Simulation summary

NaFeO2 (sodium ferrite) (space group No. 12), Ag atom occupying a Na lattice site (AgNa), 1 in 8 by PBEsol -> net spin moment of the cell 0.003 μB, largest spin moment on one atom 3.907 μB
TiGa2O5 (space group No. 15), neutral Ga vacancy (VGa), 32-atom cell by PBE -> net spin moment of the cell 2.999 μB, largest spin moment on one atom 0.481 μB